Calculated properties

- otherwise bare Si(001)-2×1, band of the antisymmetric Si-H stretch of SiH2 bonded to two Si (one mode per cell) at the reacting site before the step SiH2* → Si* + H2(g) (bridging the two atoms of one dimer (Si and Si)), computational cell 2.4 nm² in area: r2SCAN+rVV10 (remark: not checked against measurements; this method's intensities are noisy on Si and Ge, and weak ones by twofold or more) infrared intensity (per cell, field normal to the surface) 0.2 km/mol
- hydroxylated α-Al2O3(0001), with 15.3 bridging OH per nm², band of the bend of OH bonded to two Al and Hf (the higher in wavenumber of 2 such; 2 modes per cell) at the reacting site after the step O-H* + HfCl4 → O-HfCl3* + HCl, 1.4 nm² cell: GGA-PBEsol (remark: not checked against measurements; the product may have lower forms; rough, from few k-points) infrared intensity (per cell, summed over both in-plane directions) 250 km/mol
- hydroxylated α-cristobalite SiO2(101) (single silanols, 4.9 OH/nm²), band of the O-H stretch of weakly hydrogen-bonded OH bonded to Si (one mode per cell) at the reacting site before the step O-H* + RuCp2 → O-Ru(C5H5)* + CpH, computational cell 1.6 nm² in area: r2SCAN+rVV10 (remark: not checked against measurements) infrared intensity (per cell, field normal to the surface) 18 km/mol
- (0001)-oriented β-Si3N4 with 6.0 NH2 and 6.0 NH surface species per nm², band of the N-H stretch of hydrogen-bonded NH2 bonded to Si (one mode per cell) at the reacting site after the step N-H* + Hf(NMe2)4 → N-Hf(NMe2)3* + HNMe2, computational cell 1.5 nm² in area: rev-vdW-DF2 (remark: not checked against measurements; the product may have lower forms) infrared intensity (per cell, field normal to the surface) 78 km/mol